r2SCAN meta-GGA run on orthorhombic MgNi5As2 in Immm, orthorhombic finished: average volume per atom = 13 Å³/atom
HSE06 hybrid DFT run on La3AlS6 in Cmc21 finished: average volume per atom = 26 Å³/atom